| Formula | Space group | Case | Method | Remark | Result |
|---|---|---|---|---|---|
| SrGa6 | P4/mmm | neutral H interstitial, 28-atom cell, Sr-rich | DFT-LDA | doubtful: it includes the strain energy of another functional's geometry | ΔEf 1.04 eV |
| Sc4Ir2Si | - | (0001) film, about 15 Å thick (on the ordered crystal's own axes), with Y for the outermost Sc | GGA-PBEsol | - | DOS near EF (about ±0.2 eV) 0.526 states/eV per atom |
| monoclinic ordered GeS₀.₅Te₀.₅ | Cc | neutral Li at an interstitial site, 32-atom supercell, referenced to the pure elements | DFT-LDA | doubtful: it includes the strain energy of another functional's geometry | ΔEf -0.42 eV |
| tetragonal rubidium cobalt trifluoride (RbCoF₃) | P4/mmm | - | GGA-PBEsol | - | a 4.060 Å; unit-cell parameter c 4.119 Å |
| La2CuO4 | Cmce | P substituting for O (6-fold site), 1 in 16 | r2SCAN-L | - | DOS near EF (about ±0.4 eV) 0.138 states/eV per atom |
| AgAu₄Pd₄ | - | slab model of the (100) surface, ~8 Å thick, indexed on the ordered crystal's axes, outermost Au replaced by Ni | r²SCAN | - | electron work function 4.46 eV |
| Cu₈AgPt₃ | - | slab model of the (001) surface, parent-cubic {111} orientation, thickness of about 13 Å, with replacement of the outermost copper by iridium | HISS | doubtful: the cells may differ in a second way, such as a distortion that only some of them made, so their differences needn't come from the stated change | DOS near EF (about ±0.2 eV) 0.380 states/eV per atom |
| PdAuAgIn | I-4m2 | (100) surface, 6.2 Å film | HSE | - | theoretical band gap 0.00 eV |
| monoclinic Y₄AsP₂ | P2₁/m | neutral antisite P on the As sublattice, 28 atoms/cell | HSE | - | DOS near EF (about ±0.4 eV) 0.455 states/eV per atom |
| monoclinic Mo₄Bi₃YN₁₂ | C2 | - | HSE | doubtful: it includes the strain energy of another functional's geometry | energy relative to the composition-weighted average of YMoN₃ and BiMoN₃ in their C2/c forms 5.415 meV/atom |
| Ag5Cu2 | C2/m | - | EAM (force field) | - | isotropic shear modulus μ (Hill approximation) 31.78 GPa; isotropic Young's modulus in the Voigt–Reuss–Hill (VRH) scheme 87.34 GPa; Poisson's ratio (Voigt–Reuss–Hill average) 0.374; vL (polycrystal) 3.954 km s⁻¹; isotropic aggregate VS 1.772 km s⁻¹; elastic-constant Debye temperature TD 238.1 K |
| hexagonal Rh₂Mg | P6₃/mmc | (101̄0)-oriented surface, 13.2 Å thick film | GGA-PBEsol | - | surface formation energy 1.81 J/m^2 |
| V6MnCo | P4/mmm | - | HSE | - | DOS near EF (about ±0.4 eV) 0.628 states/eV per atom |
| orthorhombic GaAg₆Au₅ | Immm | (001)-oriented surface, 6.0 Å thick film | HISS | - | theoretical band gap 0.00 eV |
| Sc4RhPd2In | R-3m | Zn substituting for Pd, 1 in 8 | r2SCAN+SOC | - | energy of substitution 0.95 eV |
| tetragonal CoNb₄As | P4/mcc | neutral antisite Co on the Nb sublattice, 24 atoms/cell | r2SCAN+rVV10 | - | DOS near EF (about ±0.4 eV) 0.791 states/eV per atom |